Computed values

| Compound | Symmetry | Functional | ⟨ε2^inter⟩ (800–2500 nm) |
|---|---|---|---|
| PdTi2S4 | C2/m, no. 12 | DFT (r2SCAN) | 25 |
| Hf5Sn2 | Cmcm, no. 63 | DFT (r2SCAN) | 33 |